DFT results

| Compound | Space group | Theory | Softest optical mode frequency at q = 0 (negative if unstable) [cm⁻¹] |
|---|---|---|---|
| RuNbO4 | Cmmm | PW91 | -144.6 |
| MgAl2 | Fd-3m | PBEsol | 114.2 |